* W3Mo2 (I4/mmm), Ta substituting for Mo, 1 in 10: SevenNet-l3i5 (machine-learned potential) energy of substitution -0.3 eV
* wurtzite lithium fluoride, O incorporated on the F sublattice, sublattice concentration 1/18: PW91 (remark: doubtful: it includes the strain energy of another functional's geometry) energy of substitution 4.4 eV
* AlB2-type vanadium diboride (P6/mmm), Fe incorporated on the vanadium sublattice, sublattice concentration 1/8: PBE energy of substitution 2.3 eV
* MoSSe (R3m), Br incorporated on the S sublattice, biaxially strained by -3% in the ordered crystal's own (0001) plane, 1 out of 12: r2SCAN+D3(BJ)-ATM energy of substitution 1.6 eV
* Al₂PSb (P4̄m2), Si incorporated on the Sb sublattice, sublattice concentration 1/8: SevenNet-l3i5 (machine-learned potential) energy of substitution 0.7 eV
* alpha-quartz silica, Ga incorporated on the Si sublattice, sublattice concentration 1/9: PBE+D4 (remark: doubtful: it includes the strain energy of another functional's geometry) energy of substitution 5.4 eV
* Zn₃Hg₂S₅ (Cm), P incorporated on the S sublattice (site 2 of 5), sublattice concentration 1/15: r2SCAN energy of substitution 2.4 eV
* InHF₂ (P4/mmm), Ti incorporated on the In sublattice, sublattice concentration 1/8: r2SCAN (remark: doubtful: it includes the strain energy of another functional's geometry) energy of substitution -2.4 eV
* hexagonal antiperovskite Ba₃NaN, C incorporated on the N sublattice, sublattice concentration 1/6: PBE+D3(BJ) (remark: doubtful: it includes the strain energy of another functional's geometry) energy of substitution 2.7 eV
* CaKCO₃F (P6̄m2), Rb incorporated on the K sublattice, sublattice concentration 1/4: MACE-MPA-0 (machine-learned potential) energy of substitution 0.2 eV
* In4Ga3P6As (Cm), C substituting for P (site 5 of 6), 1 in 12: PBEsol energy of substitution 3.1 eV
* Al₃InC₃ (P6̄m2), P incorporated on the C sublattice (4-fold site), sublattice concentration 1/12: LDA (remark: doubtful: it includes the strain energy of another functional's geometry) energy of substitution -1.8 eV
* SnSi₂ (P3m1), Co incorporated on the Si sublattice (site 6 of 8), sublattice concentration 1/32: r2SCAN+rVV10 (remark: doubtful) energy of substitution 1.5 eV
* lead titanate (PbTiO₃) (P1̄), Al incorporated on the Pb sublattice, sublattice concentration 1/8: PBEsol (remark: doubtful: it includes the strain energy of another functional's geometry) energy of substitution -1.7 eV
* D022 zirconium trialuminide, Cd incorporated on the Al sublattice (site 2 of 2), sublattice concentration 1/27: PBEsol (remark: doubtful: it includes the strain energy of another functional's geometry) energy of substitution 0.8 eV
* WNbSe₂Te₂ (P3m1), Sb incorporated on the Te sublattice (next to 3 Nb), sublattice concentration 1/8: PET-OMat-S (machine-learned potential) (remark: doubtful: it includes the strain energy of another functional's geometry) energy of substitution 1.1 eV